Calculated properties

Compound; Symmetry; Method; Result
barium hexaselenodiphosphate(IV); No. 14; HSE06 with spin-orbit coupling where it matters, averaged at 300 K; average hole effective mass (HSE06) 1.87 m_e
AgGaS4Zn2; No. 121; r²SCAN; net spin moment 0.00 μB per atom
Cd5SSe4; No. 160; r²SCAN+rVV10; "density 5.46 g/cm^3; E_hull (compound itself excluded from the hull) 5 meV atom⁻¹; cohesion energy 2.79 eV/atom"
Ag2GeHgSTe3; No. 1; r²SCANh; "calculated minimum direct band gap 0.87 eV; bandgap calculated with spin–orbit coupling (SOC) 0.72 eV; density 6.33 g/cm^3; E_hull (compound itself excluded from the hull) 28 meV atom⁻¹"